First-principles data

* a-InGaZnO4 at a low density of 5.53 g/cm³, In atom (with a share of the trapped electrons; neighbours O at 2.10, 2.15, 2.18, 2.47 and 2.50 Å; nearest metal Zn at 2.94 Å; 4.96 Å from the defect) at interstitial H (charge -1; as a hydroxyl; nearest metals Zn at 2.5 Å, Ga at 2.6 Å, In at 2.7 Å, Zn at 2.8 Å and Ga at 3.0 Å): r2SCAN (remark: not checked against measurements; a learned potential made the glass; the structure isn't a minimum in HSE06; metals trap two of the electrons, and in HSE06 such forms are almost never as stable as charge +1; includes a lasting rearrangement of the glass; without the cell's charged background, about 0.2 eV higher per unit of positive charge; with the core hole its sign may differ) initial-state contribution to the In 1s binding energy shift from the average over In atoms in the defect-free film 0.39 eV, In 1s binding energy shift without final-state effects, relative to the same atom in the absence of the defect 0.35 eV
* amorphous In-Ga-Zn-O (In:Ga:Zn = 2:1:1), In atom (neighbours O at 2.04, 2.07, 2.07 and 2.12 Å; nearest metal Zn at 3.23 Å; 2.21 Å from the defect) at an O vacancy (charge +2; the missing O was bonded to 3 In and 1 Zn; nearest metals In at 2.2 Å, In at 2.6 Å, Zn at 2.7 Å, In at 2.7 Å and In at 3.3 Å): r2SCAN (remark: not checked against measurements; a learned potential made the glass; includes a lasting rearrangement of the glass; without the cell's charged background, about 0.2 eV higher per unit of positive charge; with the core hole its sign may differ) initial-state contribution to the In 1s binding energy shift from the average over In atoms in the defect-free film 0.61 eV, In 1s binding energy shift without final-state effects, relative to the same atom in the absence of the defect 0.72 eV